Calculated properties

Q: What does transition-state theory on PBE0-D3(BJ) give for the gas-phase reaction SiCl3(OiPr) → SiCl3(OH) + propene (remark: not checked against measurements)?
A: The log10 of the high-pressure rate constant in s⁻¹ (200 °C) is -10.3, the log10 of the high-pressure rate constant in s⁻¹ (300 °C) is -6.0 and the log10 of the high-pressure rate constant in s⁻¹ (400 °C) is -3.0.

Task: estimate the transition-state theory on PBE0-D3(BJ) result for the gas-phase reaction BiH2(iPr) → BiH + C3H8 (remark: not checked against measurements; the products need a change of spin).
Answer: log10 of the high-pressure rate constant in s⁻¹ (200 °C) -2.3, log10 of the high-pressure rate constant in s⁻¹ (300 °C) 0.4 and log10 of the high-pressure rate constant in s⁻¹ (400 °C) 2.4

Q: What does transition-state theory on r2SCAN-D4//PBE0-D3(BJ) give for the gas-phase reaction InH2(OEt) → InH + EtOH (remark: not checked against measurements)?
A: The log10 of the high-pressure rate constant in s⁻¹ (200 °C) is -5.0, the log10 of the high-pressure rate constant in s⁻¹ (300 °C) is -1.8 and the log10 of the high-pressure rate constant in s⁻¹ (400 °C) is 0.4.

Q: What does transition-state theory on r2SCAN-D4//PBE0-D3(BJ) give for the gas-phase reaction Cu(NEt2) → CuH + EtN=CHMe (remark: not checked against measurements)?
A: The log10 of the high-pressure rate constant in s⁻¹ (200 °C) is -2.0, the log10 of the high-pressure rate constant in s⁻¹ (300 °C) is 0.7 and the log10 of the high-pressure rate constant in s⁻¹ (400 °C) is 2.6.

Q: What does transition-state theory on ωB97M(2)//PBE0-D3(BJ) give for the gas-phase reaction GeMe3(NHiPr) → GeHMe3 + HN=CMe2 (remark: not checked against measurements)?
A: The log10 of the high-pressure rate constant in s⁻¹ (200 °C) is -20.4, the log10 of the high-pressure rate constant in s⁻¹ (300 °C) is -14.6 and the log10 of the high-pressure rate constant in s⁻¹ (400 °C) is -10.4.

Task: estimate the transition-state theory on ωB97M-V result for the gas-phase reaction AsH2I → AsH + HI (remark: not checked against measurements; spin-contaminated; the products need a change of spin).
Answer: log10 of the high-pressure rate constant in s⁻¹ (200 °C) -10.0, log10 of the high-pressure rate constant in s⁻¹ (300 °C) -5.8 and log10 of the high-pressure rate constant in s⁻¹ (400 °C) -2.8

Q: What does transition-state theory on r2SCAN-D4//PBE0-D3(BJ) give for the gas-phase reaction Ta(NtBu)(OiPr)3 → Ta(NtBu)H(OiPr)2 + Me2CO (remark: not checked against measurements; the saddle lies below the separated products)?
A: The log10 of the high-pressure rate constant in s⁻¹ (200 °C) is -6.8, the log10 of the high-pressure rate constant in s⁻¹ (300 °C) is -3.2 and the log10 of the high-pressure rate constant in s⁻¹ (400 °C) is -0.6.

Task: estimate the transition-state theory on PBE0-D3(BJ)//ωB97M-V result for the gas-phase reaction W(OtBu)6 → W(OH)(OtBu)5 + Me2C=CH2 (remark: not checked against measurements).
Answer: log10 of the high-pressure rate constant in s⁻¹ (200 °C) -7.7, log10 of the high-pressure rate constant in s⁻¹ (300 °C) -4.0 and log10 of the high-pressure rate constant in s⁻¹ (400 °C) -1.4

Task: estimate the transition-state theory on ωB97M(2)//PBE0-D3(BJ) result for the gas-phase reaction TiCl3(NHMe) → TiHCl3 + HN=CH2 (remark: not checked against measurements; the saddle lies below the separated products).
Answer: log10 of the high-pressure rate constant in s⁻¹ (200 °C) -11.0, log10 of the high-pressure rate constant in s⁻¹ (300 °C) -6.8 and log10 of the high-pressure rate constant in s⁻¹ (400 °C) -3.8

Task: estimate the transition-state theory on CCSD(T)//PBE0-D3(BJ) result for the gas-phase reaction GeH3(OiPr) → GeH2 + iPrOH (remark: not checked against measurements).
Answer: log10 of the high-pressure rate constant in s⁻¹ (200 °C) -12.5, log10 of the high-pressure rate constant in s⁻¹ (300 °C) -7.9 and log10 of the high-pressure rate constant in s⁻¹ (400 °C) -4.7

Task: estimate the transition-state theory on CCSD(T)//PBE0-D3(BJ) result for the gas-phase reaction SnH3I → SnH2 + HI (remark: not checked against measurements; the saddle lies below the separated products).
Answer: log10 of the high-pressure rate constant in s⁻¹ (200 °C) -5.5, log10 of the high-pressure rate constant in s⁻¹ (300 °C) -2.1 and log10 of the high-pressure rate constant in s⁻¹ (400 °C) 0.3

Q: What does transition-state theory on PBE0-D3(BJ) give for the gas-phase reaction Zr(MeCp)2Me(OMe) → Zr(MeCp)2HMe + HCHO (remark: not checked against measurements; the saddle lies below the separated products)?
A: The log10 of the high-pressure rate constant in s⁻¹ (200 °C) is -12.9, the log10 of the high-pressure rate constant in s⁻¹ (300 °C) is -8.5 and the log10 of the high-pressure rate constant in s⁻¹ (400 °C) is -5.3.

Task: estimate the transition-state theory on r2SCAN-D4//PBE0-D3(BJ) result for the gas-phase reaction Zr(OMe)3(OEt) → Zr(OH)(OMe)3 + C2H4 (remark: not checked against measurements).
Answer: log10 of the high-pressure rate constant in s⁻¹ (200 °C) -14.7, log10 of the high-pressure rate constant in s⁻¹ (300 °C) -9.7 and log10 of the high-pressure rate constant in s⁻¹ (400 °C) -6.1

Task: estimate the transition-state theory on ωB97M-V//PBE0-D3(BJ) result for the gas-phase reaction Zn(NHtBu)2 → Zn(NH2)(NHtBu) + Me2C=CH2 (remark: not checked against measurements).
Answer: log10 of the high-pressure rate constant in s⁻¹ (200 °C) -16.7, log10 of the high-pressure rate constant in s⁻¹ (300 °C) -11.4 and log10 of the high-pressure rate constant in s⁻¹ (400 °C) -7.7

Task: estimate the transition-state theory on PBE0-D3(BJ) result for the gas-phase reaction AlCl2(NEtMe) → AlHCl2 + MeN=CHMe (remark: not checked against measurements; the saddle lies below the separated products).
Answer: log10 of the high-pressure rate constant in s⁻¹ (200 °C) -2.4, log10 of the high-pressure rate constant in s⁻¹ (300 °C) 0.3 and log10 of the high-pressure rate constant in s⁻¹ (400 °C) 2.2

Task: estimate the transition-state theory on ωB97M(2)//PBE0-D3(BJ) result for the gas-phase reaction As(vinyl)3 → AsH(vinyl)2 + C2H2 (remark: not checked against measurements).
Answer: log10 of the high-pressure rate constant in s⁻¹ (200 °C) -25.6, log10 of the high-pressure rate constant in s⁻¹ (300 °C) -18.9 and log10 of the high-pressure rate constant in s⁻¹ (400 °C) -14.1

Q: What does transition-state theory on ωB97M-V//PBE0-D3(BJ) give for the gas-phase reaction Cd(NEt2)2 → Cd(NHEt)(NEt2) + C2H4 (remark: not checked against measurements; a lower saddle may have been missed)?
A: The log10 of the high-pressure rate constant in s⁻¹ (200 °C) is -15.1, the log10 of the high-pressure rate constant in s⁻¹ (300 °C) is -10.1 and the log10 of the high-pressure rate constant in s⁻¹ (400 °C) is -6.5.

Task: estimate the transition-state theory on ωB97M-V//PBE0-D3(BJ) result for the gas-phase reaction InMe2(StBu) → InMe2(SH) + Me2C=CH2 (remark: not checked against measurements).
Answer: log10 of the high-pressure rate constant in s⁻¹ (200 °C) -12.8, log10 of the high-pressure rate constant in s⁻¹ (300 °C) -7.9 and log10 of the high-pressure rate constant in s⁻¹ (400 °C) -4.5

Task: estimate the transition-state theory on ωB97M(2)//PBE0-D3(BJ) result for the gas-phase reaction TeHCl → Te + HCl (remark: not checked against measurements; the products need a change of spin).
Answer: log10 of the high-pressure rate constant in s⁻¹ (200 °C) -5.4, log10 of the high-pressure rate constant in s⁻¹ (300 °C) -2.1 and log10 of the high-pressure rate constant in s⁻¹ (400 °C) 0.2

Task: estimate the transition-state theory on ωB97M-V//PBE0-D3(BJ) result for the gas-phase reaction GeCl3(OMe) → GeHCl3 + HCHO (remark: not checked against measurements).
Answer: log10 of the high-pressure rate constant in s⁻¹ (200 °C) -20.0, log10 of the high-pressure rate constant in s⁻¹ (300 °C) -14.2 and log10 of the high-pressure rate constant in s⁻¹ (400 °C) -10.2

Task: estimate the transition-state theory on r2SCAN-D4//PBE0-D3(BJ) result for the gas-phase reaction Zn(NHMe)2 → ZnH(NHMe) + HN=CH2 (remark: not checked against measurements).
Answer: log10 of the high-pressure rate constant in s⁻¹ (200 °C) -5.6, log10 of the high-pressure rate constant in s⁻¹ (300 °C) -2.3 and log10 of the high-pressure rate constant in s⁻¹ (400 °C) 0.0

Task: estimate the transition-state theory on ωB97M-V//PBE0-D3(BJ) result for the gas-phase reaction Mg(OiPr)2 → Mg(OH)(OiPr) + propene (remark: not checked against measurements).
Answer: log10 of the high-pressure rate constant in s⁻¹ (200 °C) -15.6, log10 of the high-pressure rate constant in s⁻¹ (300 °C) -10.5 and log10 of the high-pressure rate constant in s⁻¹ (400 °C) -6.9

Task: estimate the transition-state theory on PBE0-D3(BJ) result for the gas-phase reaction InMe2(OMe) → InHMe2 + HCHO (remark: not checked against measurements; the saddle lies below the separated products).
Answer: log10 of the high-pressure rate constant in s⁻¹ (200 °C) -1.0, log10 of the high-pressure rate constant in s⁻¹ (300 °C) 1.5 and log10 of the high-pressure rate constant in s⁻¹ (400 °C) 3.2

Q: What does transition-state theory on PBE0-D3(BJ) give for the gas-phase reaction Si(OMe)3(OtBu) → Si(OH)(OMe)3 + Me2C=CH2 (remark: not checked against measurements)?
A: The log10 of the high-pressure rate constant in s⁻¹ (200 °C) is -10.6, the log10 of the high-pressure rate constant in s⁻¹ (300 °C) is -6.3 and the log10 of the high-pressure rate constant in s⁻¹ (400 °C) is -3.3.